Ru self-interstitial migration along the CsCl-type RuAl Σ3[11̄0](112) STGB was studied in r²SCAN (remark: not checked against measurements; the defect's lowest form includes an antisite, and might come apart), where its migration barrier Em, [11̄0] direction equals 0.51 eV, its migration barrier Em, [111̄] direction equals 1.14 eV, its lowest-direction migration energy relative to bulk equals 0.43 eV and its migration barrier in the easiest direction minus the bulk's, plus the segregation energy equals -0.46 eV.
Within r²SCAN, diffusion of the pair of substitutional O and a vacancy on N sites along the Σ13 (31-40) twin boundary in WC-type TaN (remark: not checked against measurements) is found to have a migration barrier Em, [0001] direction of 4.77 eV, a migration barrier Em, [57̄20] direction of 5.89 eV, a lowest-direction migration energy relative to bulk of 0.69 eV and a migration barrier in the easiest direction minus the bulk's, plus the segregation energy of -3.17 eV.
Within r²SCAN, diffusion of the pair of substitutional Zn and a vacancy on Al sites in bulk Al3Sc (remark: this method missed its lab check) is found to have an activation energy for migration of 1.08 eV.